Relaxed structures from a DFT study of Zn on Al's site near the interface of amorphous Al2O3 on amorphous In3GaZn2O8

They can include metastable forms and reference structures, such as a clean host or a free molecule. Learned potentials proposed many of the starting structures, and made any amorphous part.

A periodic cell (Al51Ga10In30O158Zn21, net moment 1 μB), relaxed in HSE06:
270
Lattice="11 0 0 0 11 0 0 0 26.1985" pbc="T T T"
O 7.538 9.453 0.243
O 0.327 10.05 0.196
In 8.265 3.516 0.361
In 2.586 3.747 0.638
O 5.542 7.167 0.609
Zn 6.913 0.213 0.786
Zn 3.597 0.337 0.756
O 9.245 5.167 1.01
Ga 5.747 5.284 1.031
O 5.992 3.195 1.129
In 3.474 7.458 1.09
O 1.317 7.704 1.134
In 9.388 9.085 1.065
O 3.874 5.211 1.412
In 0.104 6.003 1.388
Zn 0.066 2.41 1.594
O 9.193 2.261 1.7
O 3.273 9.672 1.742
O 3.306 2.027 1.92
Zn 1.335 9.704 1.939
O 1.056 3.974 2.256
O 5.865 0.127 2.432
O 9.466 7.487 2.396
O 0.872 0.796 2.57
O 8.871 10.488 2.583
O 6.535 5.657 2.747
Zn 8.476 5.718 2.707
In 5.37 2.129 2.765
O 3.926 7.263 3.144
Zn 4.139 5.16 3.413
Ga 10.34 0.087 3.497
Ga 2.358 1.529 3.481
Zn 8.882 2.702 3.531
O 0.577 6.495 3.602
O 0.264 9.439 3.635
In 4.269 9.437 3.573
O 7.17 1.953 3.955
O 9.449 4.488 4.011
Ga 10.215 7.731 4.101
O 4.74 3.492 4.188
O 6.143 8.935 4.2
In 7.269 10.701 4.155
O 3.517 0.324 4.304
In 0.658 4.429 4.296
Zn 2.322 7.091 4.276
O 10.038 1.47 4.621
In 6.445 6.9 4.56
O 2.678 5.258 4.823
O 1.776 2.569 4.894
O 8.55 7.141 4.994
O 2.945 8.676 5.235
Zn 1.197 9.489 5.386
In 6.315 2.868 5.626
O 8.815 10.178 5.613
O 6.87 4.98 5.673
O 10.844 8.102 5.888
O 6.355 0.505 6.012
In 8.968 4.981 6.04
Zn 4.335 0.49 6.053
In 3.122 3.877 6.214
O 5.197 6.929 6.247
O 0.112 4.856 6.272
In 9.165 1.05 6.499
Zn 1.167 1.603 6.554
O 4.51 2.378 6.623
O 8.119 2.947 6.769
In 8.884 8.409 6.828
O 1.176 10.656 6.878
Zn 0.374 6.574 7.048
In 3.896 8.207 7.106
Zn 5.879 5.464 7.302
O 10.602 2.026 7.533
O 9.345 6.417 7.628
O 4.356 10.236 7.595
O 2.117 2.859 7.777
O 1.781 7.748 7.881
O 7.202 8.776 7.991
In 6.456 10.777 8.023
O 4.172 4.725 8.056
Ga 0.922 9.464 8.223
O 8.373 0.564 8.43
In 4.007 2.548 8.707
O 10.179 9.126 8.791
In 7.814 2.79 8.867
O 6.806 4.864 8.949
O 5.976 1.741 8.951
In 0.371 3.038 9.136
Zn 8.646 5.597 9.237
O 4.436 7.933 9.185
O 9.446 3.864 9.738
Zn 2.16 7.502 9.839
In 6.562 8.108 9.846
O 1.819 9.628 9.836
In 3.949 10.034 9.792
O 3.319 0.996 9.889
In 4.75 5.313 10.011
In 9.293 0.123 10.22
O 6.039 10.116 10.268
O 10.919 1.322 10.366
O 1.738 3.872 10.448
O 8.463 7.175 10.421
Ga 10.088 8.078 10.36
Zn 1.602 0.494 10.647
O 4.541 3.345 10.694
O 0.449 6.936 10.71
O 7.988 1.722 10.903
Zn 5.952 1.815 10.929
O 3.138 6.368 11.059
O 5.975 6.543 11.224
O 9.797 9.531 11.53
Ga 2.932 2.979 11.618
In 9.246 2.949 11.963
In 1.314 5.405 11.98
O 3.681 9.527 11.972
Zn 7.867 6.309 12.177
O 2.149 1.445 12.286
In 4.419 7.484 12.312
Zn 5.507 10.406 12.504
O 5.378 1.294 12.646
O 10.864 3.966 12.559
O 8.055 4.514 12.781
O 6.153 8.62 12.796
O 2.912 4.288 12.899
O 10.07 1.389 13.338
Ga 9.869 8.959 13.322
O 8.628 7.586 13.447
Ga 0.892 1.512 13.597
In 2.391 9.428 13.606
O 0.558 8.403 13.805
O 3.37 7.583 14.022
O 0.693 5.744 14.119
Ga 5.925 2.072 14.206
O 5.782 3.935 14.315
Al 10.916 4.205 14.312
Zn 3.921 4.438 14.438
O 7.716 2.319 14.547
Al 7.674 4.186 14.494
O 6.19 10.367 14.473
O 1.372 10.976 14.522
In 7.173 8.518 14.63
O 1.021 2.905 14.768
O 9.223 9.894 14.774
Al 0.571 7.155 15.103
In 9.233 1.091 15.274
O 9.436 4.175 15.294
O 7.348 5.745 15.47
O 5.002 1.607 15.727
O 3.194 9.528 15.684
O 4.051 5.803 15.925
Al 3.64 7.645 15.857
O 5.584 7.719 15.909
Zn 4.866 10.702 15.9
O 10.124 7.42 16.068
O 1.916 6.96 16.206
Al 1.811 10.58 16.242
O 3.027 3.59 16.301
Al 5.769 5.839 16.416
Al 1.302 2.668 16.547
Al 8.668 6.495 16.475
Al 9.545 9.361 16.515
O 10.525 2.047 16.729
Al 2.365 5.249 16.682
O 8.007 8.271 16.691
O 2.187 1.166 16.835
Al 4.532 2.843 16.911
O 0.308 9.817 16.896
O 0.67 4.382 16.969
O 8.612 10.923 16.992
Al 9.807 3.655 17.14
O 5.755 4.144 17.215
Al 6.386 8.313 17.527
O 5.409 9.821 17.505
O 8.066 2.718 17.653
O 8.828 5.159 17.661
O 6.555 6.47 17.945
O 3.803 7.753 17.871
Al 7.28 4.23 18.121
Al 8.042 1.047 18.249
O 2.58 10.267 18.2
O 4.262 2.014 18.418
O 2.517 5.329 18.437
Al 4.03 9.376 18.453
Al 0.821 9.662 18.63
Al 2.586 1.149 18.69
O 1.465 2.602 18.72
Al 1.063 4.396 19.029
Al 2.653 6.973 18.959
O 6.562 0.583 19.136
O 10.224 3.533 19.06
O 1.3 8.053 19.16
O 10.113 9.142 19.205
O 6.781 8.545 19.27
O 0.033 5.805 19.408
O 0.794 0.239 19.521
O 9.334 0.953 19.466
Al 10.886 1.891 19.452
Al 7.158 6.803 19.658
O 7.439 4.702 19.833
Al 9.414 5.053 19.824
Al 5.143 1.535 19.909
O 8.882 6.82 19.942
Al 10.623 7.479 19.87
O 4.506 9.36 20.196
Al 6.392 10.019 20.259
Al 9.473 10.388 20.262
O 3.389 0.898 20.357
O 3.402 6.808 20.545
O 1.808 4.336 20.866
O 5.904 6.398 20.865
O 5.891 2.844 20.952
O 7.973 10.178 21.067
O 0.456 1.929 21.211
Al 6.11 4.643 21.299
Al 4.808 7.784 21.317
Al 0.94 0.218 21.415
O 5.588 0.379 21.352
O 9.79 4.669 21.545
O 2.078 9.869 21.548
Al 3.793 10.528 21.47
Al 2.907 5.514 21.621
O 0.103 7.475 21.587
O 10.421 10.405 21.717
O 6.137 8.789 22.015
Al 1.35 3.12 22.053
O 4.324 4.59 22.201
Al 6.495 1.704 22.281
Al 0.053 5.777 22.445
Al 1.668 8.172 22.366
O 3.576 8.258 22.593
O 8.151 2.304 22.674
Al 7.531 9.578 22.653
O 7.152 4.855 22.811
O 1.821 6.312 22.759
Al 8.811 4.122 22.931
O 2.726 2.429 22.998
O 0.575 4.051 23.285
O 3.971 10.946 23.272
O 0.982 0.435 23.422
Al 10.432 10.007 23.411
Al 4.118 3.401 23.497
O 8.958 8.912 23.467
O 7.012 0.092 23.557
O 5.563 2.389 23.671
O 9.761 5.897 23.698
O 0.72 8.812 23.849
Al 2.619 0.863 23.856
O 4.976 6.442 24.095
Al 8.516 1.505 24.235
Al 6.522 5.761 24.215
Al 4.104 7.905 24.212
Al 5.393 10.807 24.328
Al 9.213 7.382 24.389
O 9.804 0.321 24.549
O 9.322 3.371 24.578
O 7.52 7.118 24.823
O 5.336 9.108 24.821
Al 0.062 3.817 24.929
Al 0.507 0.587 25.332
O 3.992 3.381 25.285
O 2.781 8.033 25.35
O 2.329 0.595 25.533
O 7.444 1.79 25.634
Al 5.674 2.583 25.573
O 6.58 4.618 25.571
Al 0.982 8.396 25.608
O 5.175 0.759 25.819
O 0.431 2.304 25.835
O 10.229 7.754 25.778
Al 6.507 8.205 25.802
O 1.008 4.907 25.95

A periodic cell (Al51Ga10In30O158Zn21, net moment 1 μB), relaxed in HSE06:
270
Lattice="11 0 0 0 11 0 0 0 26.1985" pbc="T T T"
O 0.331 10.053 0.211
O 7.536 9.454 0.252
In 8.262 3.509 0.373
In 2.582 3.743 0.65
O 5.542 7.166 0.622
Zn 6.919 0.212 0.805
Zn 3.6 0.331 0.767
O 9.245 5.159 1.022
Ga 5.743 5.28 1.043
O 5.988 3.187 1.14
In 3.473 7.453 1.097
O 1.319 7.703 1.147
In 9.385 9.091 1.078
O 3.871 5.211 1.415
In 0.1 6.007 1.408
Zn 0.062 2.412 1.609
O 9.191 2.254 1.706
O 3.272 9.666 1.746
O 3.301 2.029 1.916
Zn 1.336 9.707 1.948
O 1.056 3.967 2.275
O 5.853 0.12 2.437
O 9.454 7.486 2.401
O 0.868 0.791 2.571
O 8.855 10.499 2.577
Zn 8.466 5.719 2.712
In 5.356 2.124 2.773
O 6.528 5.652 2.756
O 3.928 7.258 3.151
Zn 4.129 5.166 3.417
Ga 10.328 0.091 3.492
Ga 2.349 1.537 3.473
Zn 8.876 2.711 3.532
O 0.569 6.496 3.606
O 0.243 9.438 3.623
In 4.27 9.445 3.57
O 7.162 1.961 3.945
O 9.44 4.493 4.018
Ga 10.2 7.729 4.103
O 4.726 3.497 4.187
O 6.138 8.934 4.205
In 7.26 10.701 4.151
O 3.522 0.342 4.288
In 0.649 4.431 4.308
Zn 2.317 7.095 4.276
O 10.035 1.477 4.612
In 6.428 6.9 4.568
O 2.668 5.266 4.832
O 1.773 2.576 4.883
O 8.535 7.14 4.995
O 2.94 8.695 5.212
Zn 1.183 9.487 5.365
In 6.311 2.881 5.614
O 8.811 10.178 5.596
O 6.854 4.99 5.678
O 10.833 8.103 5.881
Zn 4.322 0.514 6.038
O 6.345 0.509 5.989
In 8.955 4.989 6.043
In 3.122 3.876 6.207
O 0.1 4.855 6.282
O 5.176 6.937 6.256
In 9.15 1.051 6.481
Zn 1.16 1.593 6.52
O 4.519 2.392 6.621
O 8.113 2.949 6.753
In 8.874 8.415 6.824
O 1.183 10.657 6.848
Zn 0.366 6.577 7.049
In 3.882 8.244 7.088
Zn 5.852 5.464 7.306
O 10.6 2.003 7.508
O 9.332 6.427 7.623
O 4.334 10.278 7.59
O 2.116 2.837 7.744
O 1.777 7.764 7.844
O 7.167 8.786 7.957
In 6.435 10.788 7.995
O 4.166 4.713 8.08
Ga 0.915 9.47 8.193
O 8.351 0.562 8.403
In 3.99 2.543 8.703
In 7.781 2.783 8.846
O 10.166 9.146 8.753
O 5.95 1.718 8.944
O 6.806 4.842 8.934
In 0.366 3.019 9.1
Zn 8.641 5.593 9.234
O 4.379 8.001 9.168
O 9.438 3.849 9.688
Zn 2.224 7.519 9.796
In 6.528 8.112 9.803
O 1.8 9.646 9.808
In 3.928 10.071 9.8
O 3.284 1.032 9.934
In 4.786 5.25 10.04
In 9.274 0.115 10.185
O 10.888 1.326 10.345
Ga 10.113 8.08 10.315
O 6.036 10.114 10.28
O 1.791 3.808 10.377
O 8.468 7.21 10.368
O 0.476 6.925 10.6
Zn 1.547 0.46 10.653
O 4.572 3.293 10.716
O 7.963 1.709 10.874
Zn 5.947 1.788 10.945
O 3.171 6.348 11.025
O 5.968 6.565 11.159
O 9.812 9.534 11.493
Ga 2.932 2.884 11.585
In 1.372 5.378 11.841
In 9.219 2.971 11.886
O 3.676 9.518 11.954
Zn 7.858 6.411 12.116
O 2.106 1.387 12.293
In 4.425 7.487 12.312
O 10.849 3.996 12.414
Zn 5.586 10.337 12.414
O 7.962 4.561 12.579
O 5.412 1.191 12.679
O 2.884 4.207 12.848
O 6.105 8.594 12.884
O 10.031 1.422 13.302
Ga 9.906 8.994 13.288
O 8.665 7.616 13.439
Ga 0.851 1.479 13.601
O 0.618 8.431 13.71
In 2.476 9.482 13.659
O 0.825 5.732 13.954
O 3.355 7.533 14.018
O 5.694 3.947 14.142
Al 10.942 4.256 14.138
Ga 5.905 2.091 14.19
Al 7.529 4.257 14.268
Zn 3.862 4.512 14.384
O 7.713 2.46 14.459
O 1.374 -0.001 14.563
In 7.143 8.438 14.649
O 6.687 10.544 14.607
O 0.938 2.932 14.723
O 9.426 9.941 14.806
Al 0.729 7.135 14.924
O 9.43 4.541 15.001
In 9.149 1.111 15.211
O 7.274 5.746 15.351
O 3.05 9.392 15.725
O 5.121 1.688 15.803
O 10.184 7.296 15.834
O 4.042 5.787 15.923
Al 3.611 7.642 15.875
Al 8.971 5.99 15.962
O 5.6 7.7 15.968
O 1.886 6.878 16.197
O 2.977 3.568 16.287
Al 9.74 9.012 16.312
Al 1.824 10.551 16.277
Zn 6.083 0.153 16.445
Al 5.761 5.883 16.413
Al 1.219 2.674 16.484
O 8.068 8.449 16.631
O 10.405 2.106 16.669
Al 2.353 5.218 16.716
O 8.029 0.344 16.811
O 2.045 1.174 16.888
Al 4.517 2.906 16.928
O 0.278 9.745 16.937
O 0.632 4.333 17.061
O 5.742 4.199 17.203
Al 9.786 3.593 17.415
O 8.885 5.169 17.528
Al 6.528 8.295 17.536
O 5.464 9.759 17.529
O 8.047 2.892 17.83
O 3.773 7.733 17.874
O 6.608 6.422 17.982
Al 7.264 4.461 18.11
O 2.564 10.279 18.216
Al 7.962 1.224 18.326
O 4.221 2.056 18.428
Al 4.028 9.373 18.385
O 2.523 5.309 18.469
Al 2.558 1.163 18.699
Al 0.81 9.641 18.676
O 1.432 2.585 18.848
Al 2.661 6.96 18.985
Al 1.087 4.379 19.098
O 6.497 0.634 19.151
O 10.202 3.511 19.204
O 1.303 8.028 19.189
O 6.849 8.539 19.295
O 10.129 9.11 19.279
O 9.335 0.92 19.404
O 0.031 5.774 19.469
O 0.765 0.21 19.59
Al 10.893 1.866 19.566
Al 7.203 6.812 19.713
Al 5.092 1.57 19.935
O 7.485 4.767 19.87
Al 10.643 7.461 19.928
Al 9.426 5.056 19.974
O 8.915 6.816 20.061
O 4.506 9.363 20.168
Al 6.371 10.017 20.264
Al 9.469 10.378 20.272
O 3.373 0.903 20.368
O 3.406 6.796 20.571
O 1.818 4.335 20.924
O 5.909 6.413 20.89
O 5.894 2.868 20.962
O 7.955 10.236 21.07
O 0.431 1.91 21.305
Al 6.113 4.663 21.328
Al 4.806 7.796 21.311
O 5.569 0.397 21.37
Al 0.927 0.194 21.479
Al 3.79 10.524 21.469
O 9.819 4.641 21.65
O 0.138 7.447 21.639
O 2.078 9.857 21.576
Al 2.921 5.517 21.67
O 10.39 10.405 21.755
O 6.137 8.815 21.994
Al 1.358 3.111 22.101
O 4.338 4.589 22.231
Al 6.484 1.715 22.284
Al 1.685 8.166 22.404
Al 0.091 5.767 22.535
O 3.593 8.263 22.602
Al 7.535 9.587 22.647
O 8.142 2.295 22.698
O 7.16 4.856 22.838
O 1.859 6.314 22.827
O 2.741 2.409 23.015
Al 8.797 4.09 22.987
O 0.624 4.055 23.346
O 3.973 10.931 23.284
Al 10.418 9.988 23.443
O 0.986 0.416 23.452
Al 4.121 3.394 23.52
O 8.944 8.899 23.474
O 7.025 0.089 23.579
O 5.566 2.382 23.687
O 9.796 5.897 23.774
Al 2.627 0.848 23.878
O 0.716 8.807 23.872
O 4.976 6.438 24.115
Al 8.48 1.45 24.246
Al 6.521 5.76 24.241
Al 4.108 7.902 24.224
Al 5.395 10.8 24.338
Al 9.212 7.382 24.419
O 9.798 0.306 24.572
O 9.324 3.364 24.607
O 7.52 7.112 24.845
O 5.345 9.102 24.823
Al 0.055 3.824 24.968
O 3.994 3.376 25.302
Al 0.509 0.587 25.35
O 2.784 8.042 25.36
O 2.33 0.595 25.553
Al 5.669 2.571 25.593
O 6.582 4.615 25.589
Al 0.984 8.4 25.629
O 7.437 1.779 25.653
O 5.172 0.75 25.827
O 10.224 7.772 25.802
Al 6.507 8.204 25.818
O 0.435 2.304 25.854
O 1.008 4.913 25.982

A periodic cell (Al51Ga10In30O158Zn21, charge -1), relaxed in HSE06:
270
Lattice="11 0 0 0 11 0 0 0 26.1985" pbc="T T T"
O 7.541 9.452 0.241
O 0.333 10.05 0.197
In 8.264 3.518 0.365
In 2.59 3.745 0.638
O 5.543 7.172 0.613
Zn 6.918 0.212 0.787
Zn 3.601 0.333 0.759
O 9.247 5.166 1.019
Ga 5.751 5.289 1.031
O 5.995 3.193 1.122
In 3.473 7.459 1.091
O 1.312 7.7 1.133
In 9.385 9.073 1.076
O 3.877 5.213 1.405
In 0.109 5.995 1.405
Zn 0.065 2.408 1.598
O 9.192 2.264 1.705
O 3.275 9.668 1.746
O 3.306 2.026 1.915
Zn 1.336 9.697 1.945
O 1.056 3.976 2.256
O 5.87 0.126 2.425
O 9.466 7.482 2.413
O 0.875 0.794 2.568
O 8.875 10.481 2.587
O 6.538 5.659 2.745
Zn 8.48 5.708 2.724
In 5.379 2.125 2.763
O 3.912 7.258 3.144
Zn 4.148 5.162 3.412
Ga 10.348 0.076 3.498
Ga 2.362 1.528 3.482
Zn 8.885 2.69 3.544
O 0.576 6.493 3.61
O 0.272 9.432 3.643
In 4.26 9.423 3.59
O 7.171 1.943 3.958
O 9.453 4.477 4.022
Ga 10.207 7.724 4.127
O 4.755 3.494 4.17
O 6.146 8.923 4.181
In 7.27 10.692 4.172
O 3.518 0.32 4.299
In 0.662 4.425 4.303
Zn 2.32 7.087 4.298
O 10.034 1.449 4.624
In 6.457 6.896 4.58
O 2.687 5.252 4.818
O 1.775 2.568 4.89
O 8.551 7.135 5.016
O 2.95 8.669 5.251
Zn 1.199 9.475 5.405
In 6.315 2.865 5.63
O 8.802 10.153 5.64
O 6.873 4.979 5.67
O 10.84 8.096 5.904
O 6.35 0.484 6.01
Zn 4.335 0.487 6.055
In 8.974 4.958 6.064
In 3.115 3.895 6.236
O 0.127 4.862 6.272
O 5.21 6.944 6.268
In 9.181 1.03 6.514
Zn 1.175 1.602 6.561
O 4.502 2.383 6.6
O 8.127 2.932 6.749
In 8.875 8.394 6.892
O 1.143 10.656 6.885
Zn 0.374 6.573 7.073
In 3.91 8.211 7.152
Zn 5.897 5.474 7.316
O 10.604 2.067 7.51
O 9.354 6.391 7.647
O 4.338 10.242 7.584
O 2.123 2.857 7.776
O 1.795 7.745 7.886
O 4.174 4.735 8.046
In 6.463 10.741 8.027
O 7.216 8.737 8.103
Ga 0.925 9.455 8.234
O 8.387 0.551 8.428
In 4.016 2.531 8.697
O 10.185 9.089 8.789
O 5.982 1.744 8.908
In 7.813 2.784 8.861
O 6.833 4.805 8.907
In 0.37 3.027 9.148
Zn 8.618 5.599 9.267
O 4.417 7.992 9.255
O 9.446 3.855 9.746
O 1.809 9.626 9.846
In 3.95 10.06 9.818
O 3.283 1.004 9.876
Zn 2.205 7.516 9.861
In 4.75 5.26 10.017
In 6.583 8.197 10.069
In 9.275 0.111 10.239
O 6.044 10.249 10.178
O 10.911 1.299 10.339
O 1.753 3.844 10.447
Ga 10.109 8.056 10.372
O 8.485 7.16 10.466
Zn 1.582 0.471 10.657
O 4.544 3.298 10.671
O 0.48 6.928 10.705
Zn 5.957 1.674 10.895
O 7.99 1.706 10.899
O 3.153 6.346 11.074
O 5.985 6.414 11.187
O 9.799 9.515 11.535
Ga 2.956 2.933 11.612
In 9.23 2.958 11.958
In 1.343 5.383 11.971
O 3.674 9.536 11.979
Zn 7.844 6.317 12.219
O 2.137 1.419 12.284
In 4.473 7.481 12.28
O 10.86 3.974 12.541
O 6.25 8.599 12.469
O 5.334 1.313 12.634
Zn 5.467 10.396 12.64
O 8.059 4.514 12.793
O 2.917 4.242 12.897
O 10.068 1.403 13.321
Ga 9.87 8.947 13.334
O 8.609 7.595 13.508
Ga 0.887 1.504 13.596
In 2.4 9.421 13.61
O 0.568 8.386 13.789
O 3.426 7.596 14.001
O 0.71 5.73 14.118
Ga 5.933 1.996 14.223
O 5.787 3.888 14.321
Al 10.908 4.202 14.292
Zn 3.948 4.413 14.419
O 7.722 2.308 14.548
Al 7.65 4.164 14.492
In 7.069 8.629 14.49
O 6.183 10.463 14.505
O 1.366 10.97 14.522
O 1.009 2.902 14.763
O 9.27 9.932 14.762
Al 0.576 7.147 15.091
In 9.229 1.085 15.264
O 9.437 4.182 15.287
O 7.33 5.716 15.467
O 3.188 9.523 15.693
O 4.972 1.639 15.751
Al 3.65 7.653 15.839
O 4.053 5.802 15.909
O 5.585 7.735 15.879
Zn 4.92 10.723 15.917
O 10.136 7.421 16.056
O 1.925 6.964 16.188
Al 1.81 10.577 16.237
O 3.008 3.596 16.307
Al 5.766 5.854 16.405
Al 8.656 6.515 16.416
Al 1.292 2.672 16.539
Al 9.535 9.361 16.485
O 8.008 8.281 16.64
O 10.516 2.058 16.731
Al 2.369 5.258 16.669
O 2.164 1.165 16.844
Al 4.522 2.869 16.918
O 0.305 9.815 16.899
O 0.664 4.388 16.979
O 8.621 10.925 17
Al 9.799 3.673 17.122
O 5.739 4.168 17.235
Al 6.412 8.335 17.49
O 5.41 9.822 17.526
O 8.062 2.738 17.644
O 8.824 5.186 17.641
O 6.549 6.496 17.933
O 3.797 7.75 17.866
Al 7.281 4.256 18.102
Al 8.047 1.065 18.234
O 2.579 10.273 18.218
O 4.247 2.038 18.428
O 2.512 5.336 18.429
Al 4.025 9.37 18.446
Al 0.816 9.667 18.627
Al 2.581 1.157 18.686
O 1.458 2.607 18.733
Al 1.051 4.404 19.005
Al 2.649 6.976 18.954
O 6.562 0.609 19.127
O 10.214 3.545 19.057
O 1.298 8.057 19.162
O 10.115 9.147 19.221
O 6.803 8.566 19.252
Al 10.879 1.903 19.448
O 0.03 5.813 19.413
O 0.78 0.243 19.524
O 9.326 0.97 19.469
Al 7.159 6.825 19.639
O 7.439 4.711 19.823
Al 9.409 5.062 19.819
Al 5.138 1.552 19.903
Al 10.62 7.486 19.871
O 8.879 6.827 19.952
O 4.513 9.363 20.195
Al 6.396 10.042 20.222
Al 9.472 10.401 20.258
O 3.384 0.907 20.361
O 3.399 6.816 20.543
O 1.805 4.345 20.868
O 5.906 6.411 20.85
O 5.89 2.855 20.953
O 7.966 10.188 21.059
O 0.451 1.935 21.215
O 5.59 0.387 21.343
Al 6.119 4.657 21.283
Al 4.809 7.793 21.312
Al 0.937 0.223 21.406
O 9.787 4.673 21.544
Al 3.795 10.534 21.462
Al 2.905 5.52 21.618
O 0.103 7.48 21.589
O 2.077 9.875 21.551
O 10.414 10.419 21.72
Al 1.35 3.127 22.048
O 6.133 8.781 22.035
O 4.325 4.601 22.2
Al 6.495 1.712 22.274
Al 0.053 5.78 22.439
Al 1.668 8.175 22.365
O 3.573 8.258 22.594
Al 7.529 9.582 22.642
O 8.15 2.31 22.675
O 7.152 4.863 22.807
O 1.82 6.316 22.761
Al 8.812 4.129 22.931
O 2.726 2.435 22.997
O 0.573 4.052 23.287
O 3.974 10.95 23.267
O 0.982 0.437 23.428
Al 10.432 10.014 23.411
Al 4.12 3.408 23.491
O 8.957 8.919 23.461
O 7.014 0.096 23.554
O 5.564 2.393 23.668
O 9.761 5.905 23.696
O 0.717 8.815 23.849
Al 2.62 0.867 23.853
O 4.973 6.443 24.107
Al 8.514 1.504 24.232
Al 6.522 5.765 24.213
Al 4.102 7.907 24.211
Al 5.394 10.807 24.323
Al 9.212 7.391 24.383
O 9.803 0.324 24.551
O 9.321 3.377 24.579
O 7.518 7.124 24.819
O 5.33 9.112 24.826
Al 0.063 3.817 24.931
Al 0.512 0.587 25.333
O 3.995 3.384 25.281
O 2.779 8.035 25.351
O 2.335 0.6 25.532
O 7.445 1.791 25.633
Al 5.673 2.58 25.571
O 6.587 4.627 25.572
Al 0.978 8.398 25.609
O 5.176 0.759 25.813
O 0.43 2.304 25.837
O 10.222 7.762 25.777
Al 6.505 8.208 25.801
O 1.009 4.905 25.953
